Simulation summary

missing O atom near the interface of noncrystalline SiO₂ with the β-Ga₂O₃(2̄01) surface, within a-SiO₂, 1.3 Å beyond interface 2, first shell of 2 Si
functional: r2SCAN
remark: one site in one model; the same calculation in HSE06 missed its lab check
effective correlation energy U (charge +1): -0.84 eV

V_O near the SiO₂/Al₀.₂₅Ga₀.₇₅N interface on the polar faces of Al₀.₂₅Ga₀.₇₅N, amorphous SiO₂ on Al₀.₂₅Ga₀.₇₅N(0001) (metal polarity), interface 1, 1.0 Å into the SiO₂, site with 1 bonds to Al and 1 to Si
functional: HSE06
remark: one site in one model; includes a wider rearrangement of the stack; this method missed its lab check
effective correlation energy U (charge +1): -0.79 eV

Hf-for-Si substitution near the HfO₂/Si(001) interface, 8.1 Å into the Si from interface 2, the lower (001) face of Si against HfO2, at a site bonded to 4 Si
functional: HISS
remark: one site in one model; includes a wider rearrangement of the stack; its depth differs with its charge
effective correlation energy U (charge +1): -0.61 eV

extra carbon atom in an interstitial position near the Al₂O₃/SiC(0001) boundary (4H polytype), 1.0 Å into the amorphous Al2O3 from interface 1, the Si face, (0001), of 4H-SiC against Al2O3, bonded to 1 O + 1 Si at charge +2, bonded to 1 Al + 1 H + 1 O + 1 Si at charge -2
functional: TASK
remark: one site in one model; includes a wider rearrangement of the stack; the defect moves or rebonds away from this site; not converged with the cell's size; the same calculation in HSE06 missed its lab check
effective correlation energy U (charge -1): 0.37 eV

interstitial O near the interface of monoclinic HfO2(001) on amorphous SiO2, 5.5 Å into the amorphous SiO2 from interface 1, bonded to 1 O at charge +2, bonded to 2 Si at charge -2
functional: HSE06
remark: one site in one model; includes a wider rearrangement of the stack; the defect moves or rebonds away from this site; its depth differs with its charge; this method missed its lab check
effective correlation energy U (charge +1): -0.84 eV
effective correlation energy U (charge 0): 1.75 eV

H interstitial defect in the vicinity of the monoclinic ZrO₂(001)/a-SiO₂ interface, on the a-SiO₂ side, 0.4 Å from interface 1, bonds: 1 O at charge +1, 2 Zr at charge -1
functional: TASK
remark: one site in one model; the H stays a proton, with its electrons on the stack's own atoms; its depth differs with its charge; the same calculation in HSE06 missed its lab check
effective correlation energy U (charge 0): -1.98 eV

silicon vacancy close to the interface between a SiO₂ overlayer and 4H-SiC(11̄00), 2.8 Å past interface 1 into 4H-SiC, position bonded to 4 carbon atoms
functional: HISS
remark: one site in one model; the same calculation in HSE06 missed its lab check
effective correlation energy U (charge -2): 0.58 eV
effective correlation energy U (charge -3): 0.71 eV

a-InGaZnO (In:Ga:Zn = 4:1:1) with one O atom replaced by N, averaged over 4 sites, 3 In in the first shell of the replaced O
functional: HSE06
remark: a learned potential made the glass; not checked against measurements, and a related check on crystals missed; a single hole may be bound too weakly
effective correlation energy U: 0.29 eV

O vacancy in the interfacial region of orthorhombic HfO₂(100) on amorphous Al₂O₃, layer: amorphous Al₂O₃, distance from interface 2: 0.1 Å, bonded atoms: 2 Al + 2 Hf
functional: HISS
remark: one site in one model; a lower structure may be missing; the same calculation in HSE06 missed its lab check
effective correlation energy U (charge +1): -0.31 eV

nitrogen on the oxygen site near the interface of a-Al₂O₃ on a-InGaZn₄O₇, within a-InGaZn₄O₇, 2.2 Å beyond interface 1, first shell of 4 Zn
functional: HSE06
remark: one site in one model; includes a wider rearrangement of the stack; not converged with the cell's size; this method missed its lab check
effective correlation energy U (charge +4): 0.63 eV
effective correlation energy U (charge +3): -0.57 eV
effective correlation energy U (charge +2): 0.84 eV
effective correlation energy U (charge +1): -1.37 eV

nitrogen on the oxygen site near the interface of a-Al₂O₃ on a-InGa₃Zn₂O₈, layer: amorphous InGa₃Zn₂O₈, distance from interface 1: 1.1 Å, bonded atoms: 2 Ga + 1 In
functional: TASK
remark: one site in one model; includes a wider rearrangement of the stack; not converged with the cell's size; an unsure charge correction; its depth differs with its charge; the same calculation in HSE06 missed its lab check
effective correlation energy U (charge +4): 0.17 eV
effective correlation energy U (charge +3): 0.62 eV

V_P near the interface of Al₂O₃ with the In-terminated (001) face of InP, interface 1 (Al₂O₃ on the upper cation-terminated (001) face of InP), 2.0 Å into InP, bonded to 4 In
functional: r2SCAN
remark: one site in one model; includes a wider rearrangement of the stack; the same calculation in HSE06 missed its lab check
effective correlation energy U (charge +2): -1.14 eV

interstitial H near the interface of amorphous SiO2 on monolayer MoS2, 0.4 Å into the monolayer MoS2 from interface 2, bonded to 1 O at charge +1, bonded to 1 S at charge -1
functional: HSE06+D3(BJ)
remark: one site in one model; not converged with the cell's size; its depth differs with its charge; this method missed its lab check
effective correlation energy U (charge 0): 0.23 eV

interstitial H near the interface of amorphous ZrO2 on amorphous Al2O3, 5.8 Å into the amorphous ZrO2 from interface 2, bonded to 1 O at charge +1, bonded to 2 Zr at charge -1
functional: HSE06
remark: one site in one model; the H stays a proton, with its electrons on the stack's own atoms; its depth differs with its charge; this method missed its lab check
effective correlation energy U (charge 0): -2.07 eV

interstitial O in amorphous In-Ga-Zn oxide (In:Ga:Zn = 3:2:1), at a site where it rests at charge 0 as a peroxide ion, with O bonded to In at 2.28 Å, In at 2.43 Å, In at 2.49 Å, and O bonded to In at 2.14 Å, In at 2.20 Å, In at 2.43 Å
functional: HISS
remark: a learned potential made the glass; not checked against measurements, and a related check on crystals missed; a single hole may be bound too weakly; one site in one model; a lower form of another sort isn't counted
effective correlation energy U: -0.22 eV

Ge interstitial near the interface between HfO₂/SiO₂ and Si₀.₇₅Ge₀.₂₅(001) strained to Si, 2.3 Å into the amorphous SiO2 from interface 4, the lower (001) face of Si0.75Ge0.25 against SiO2, bonded to 3 O at charge +2, bonded to 1 H + 1 O + 1 Si at charge 0
functional: HISS
remark: one site in one model; the defect moves or rebonds away from this site; the same calculation in HSE06 missed its lab check
effective correlation energy U (charge +1): -0.62 eV

a Ga vacancy near the interface of pseudomorphic Al0.25Ga0.75N on GaN(0001), 4.2 Å into the GaN from interface 2, the N face, (000-1), of GaN against Al0.25Ga0.75N, at a site bonded to 4 N
functional: TASK
remark: one site in one model; the defect moves or rebonds away from this site; includes a wider rearrangement of the stack; the same calculation in HSE06 missed its lab check
effective correlation energy U (charge +3): 1.24 eV

B interstitial near the SiO₂/Si(001) interface (model 2), 0.6 Å into the Si from interface 1, bonded to 2 O + 1 Si at charge +1, bonded to 2 O + 1 Si at charge -1
functional: HISS
remark: one site in one model; includes a wider rearrangement of the stack; not converged with the cell's size; the same calculation in HSE06 missed its lab check
effective correlation energy U (charge 0): 1.02 eV

Si vacancy near the Si₂N₂O/Si(001) interface, 0.9 Å inside Si, measured from interface 1, 2 N + 2 Si bonded
functional: TASK
remark: one site in one model; a nearby site is lower; a lower state of another sort isn't counted; includes a wider rearrangement of the stack; the carrier is trapped on other atoms nearby; its rebonding leaves an atom further out short of a bond; not converged with the cell's size; the same calculation in HSE06 missed its lab check
effective correlation energy U (charge -2): -0.12 eV

nitrogen on the oxygen site near the interface of a-HfO₂ on a-In₃GaZn₂O₈, layer: amorphous In₃GaZn₂O₈, distance from interface 1: 2.6 Å, bonded atoms: 3 In + 1 Zn
functional: HSE06
remark: one site in one model; includes a wider rearrangement of the stack; not converged with the cell's size; its depth differs with its charge; this method missed its lab check
effective correlation energy U (charge +4): 0.34 eV
effective correlation energy U (charge +3): 0.12 eV
effective correlation energy U (charge +2): -0.66 eV

In on P's site near the interface of pseudomorphic In0.5Ga0.5As on InP(001), 2.1 Å into the InP from interface 1, at a site bonded to 4 In
functional: r2SCAN
remark: one site in one model; the same calculation in HSE06 missed its lab check
effective correlation energy U (charge +1): 0.26 eV
effective correlation energy U (charge 0): 0.29 eV
effective correlation energy U (charge -1): 0.42 eV

Al-vacancy defect near the interface of pseudomorphically strained Al₀.₅Ga₀.₅N on GaN(0001), 3.5 Å deep in Al₀.₅Ga₀.₅N, from interface 2 (N-polar (0001̄) GaN against Al₀.₅Ga₀.₅N), 4-fold N coordinated
functional: HSE06
remark: one site in one model; the defect moves or rebonds away from this site; not converged with the cell's size; a broken-symmetry spin state; this method missed its lab check
effective correlation energy U (charge +2): -0.31 eV

oxygen vacancy (V_O) in the vicinity of the Al₂O₃/In₀.₅Ga₀.₅As(110) interface, 2.5 Å into the amorphous Al2O3 from interface 2, the lower (110) face of In0.5Ga0.5As against Al2O3, at a site bonded to 3 Al
functional: TASK
remark: one site in one model; includes a wider rearrangement of the stack; not converged with the cell's size; a lower structure may be missing; the same calculation in HSE06 missed its lab check
effective correlation energy U (charge +1): -1.46 eV

interstitial oxygen in amorphous gallium zinc oxide (Ga:Zn = 2:1), site stable as a peroxide ion at charge 0, where one O sits 1.96 Å from Ga and 2.02 Å from Zn and the other 1.98 Å from Zn and 1.98 Å from Ga
functional: r2SCAN
remark: a learned potential made the glass; not checked against measurements, and a related check on crystals missed; a single hole may be bound too weakly; one site in one model; includes a lasting rearrangement of the glass
effective correlation energy U: -0.32 eV

interstitial F near the interface of amorphous HfO2 on amorphous InGaZn4O7, 0.4 Å into the amorphous InGaZn4O7 from interface 2, bonded to 2 Hf at charge +1, bonded to 1 Hf at charge -1
functional: HISS
remark: one site in one model; includes a wider rearrangement of the stack; involves a charge at which the stack's own anions bond to each other; the defect moves or rebonds away from this site; not converged with the cell's size; its depth differs with its charge; the same calculation in HSE06 missed its lab check
effective correlation energy U (charge 0): -1.85 eV

near-interface O vacancy in GeO₂/Ge(001), within a-GeO₂, 0.9 Å beyond interface 2, first shell of 2 Ge
functional: HISS
remark: one site in one model; the same calculation in HSE06 missed its lab check
effective correlation energy U (charge +1): -1.82 eV
effective correlation energy U (charge 0): 4.20 eV
effective correlation energy U (charge -1): -1.46 eV

Si vacancy near the Si₃N₄/Si(001) interface, 3.8 Å from interface 1 into the Si, bonded to 4 Si atoms
functional: r2SCAN
remark: one site in one model; the defect moves or rebonds away from this site; includes a wider rearrangement of the stack; the carrier is trapped on other atoms nearby; its rebonding leaves an atom further out short of a bond; not converged with the cell's size; the same calculation in HSE06 missed its lab check
effective correlation energy U (charge 0): 0.44 eV
effective correlation energy U (charge -1): 0.37 eV

C on Si's site near the interface of SiO2 on Si3N4, 1.8 Å into the amorphous SiO2 from interface 2, at a site bonded to 1 N + 3 O
functional: r2SCAN
remark: one site in one model; includes a wider rearrangement of the stack; its depth differs with its charge; the same calculation in HSE06 missed its lab check
effective correlation energy U (charge -1): -3.07 eV

V_As close to the interface of Al₂O₃ and As-terminated GaAs(001), 6.5 Å into the GaAs from interface 1, the upper As-terminated (001) face of GaAs against Al2O3, at a site bonded to 4 Ga
functional: HSE06
remark: one site in one model; this method missed its lab check
effective correlation energy U (charge +2): -0.46 eV
effective correlation energy U (charge +1): 1.12 eV

missing Mo atom near the interface between an amorphous HfO₂ overlayer and monolayer MoS₂, in monolayer MoS₂, 3.0 Å from interface 1, coordinated by 6 S
functional: HSE06+D3(BJ)
remark: one site in one model; includes a wider rearrangement of the stack; the carrier is trapped on other atoms nearby; not converged with the cell's size; this method missed its lab check
effective correlation energy U (charge +3): 0.59 eV
effective correlation energy U (charge +2): 0.10 eV
effective correlation energy U (charge +1): 0.51 eV
effective correlation energy U (charge 0): 0.23 eV
effective correlation energy U (charge -1): -0.13 eV

near-interface O vacancy in HfSiO₄/Si(001), amorphous HfSiO₄ side, 5.6 Å from Si/HfSiO₄ interface 1 at the upper Si(001) face, site with 1 Hf and 1 Si as bonded neighbors
functional: r2SCAN
remark: one site in one model; not converged with the cell's size; a lower structure may be missing; the same calculation in HSE06 missed its lab check
effective correlation energy U (charge +1): -0.07 eV

interstitial H near the Al₂O₃/Si(001) interface, 0.0 Å into the amorphous Al2O3 from interface 2, the lower (001) face of Si against Al2O3, bonded to 1 Si at charge +1, bonded to 1 Si at charge -1
functional: HSE06
remark: one site in one model; its rebonding leaves an atom further out short of a bond; this method missed its lab check
effective correlation energy U (charge 0): -1.52 eV